PBEsol+D3(BJ) run on Te (No. 152) (remark: doubtful: it relaxed to a cell whose proportions differ from the given one's by over 8%) finished: lowest ω_opt(Γ) (< 0 if imaginary) = 75.48 cm-1
r2SCAN+D3(BJ)-ATM run on La₂ScAlO₆ (No. 187) finished: lowest ω_opt(Γ) (< 0 if imaginary) = -71.31 cm-1, ⟨ε_∞⟩ = 3.555, orientationally averaged refractive index in the long-wavelength limit = 1.885
HSE06 hybrid DFT run on TiSi2C3 (P3m1), on the lattice of TaSi2C3 finished: lowest ω_opt(Γ) (< 0 if imaginary) = 142.5 cm-1
DFT (PBEsol) run on YZrTaO₆ (No. 102) finished: lowest ω_opt(Γ) (< 0 if imaginary) = 67.90 cm-1, ⟨ε_∞⟩ = 4.977, orientationally averaged refractive index in the long-wavelength limit = 2.231, birefringence (n_e − n_o) = 0.099
HSE06 hybrid DFT run on TaW₂N₃ (No. 123) finished: lowest ω_opt(Γ) (< 0 if imaginary) = 114.2 cm-1
PET-OMat-S (machine-learned potential) run on MoAg₃ (No. 47) finished: lowest ω_opt(Γ) (< 0 if imaginary) = 64.95 cm-1
DFT (PBEsol) run on NiCu₃Ag₂ (No. 164), uniaxial strain ε = -1% along [0001] finished: lowest ω_opt(Γ) (< 0 if imaginary) = 52.67 cm-1
DFT (PBEsol) run on stannite Cu₂CdSnS₄, at a pressure of 1.5 GPa finished: lowest ω_opt(Γ) (< 0 if imaginary) = 56.55 cm-1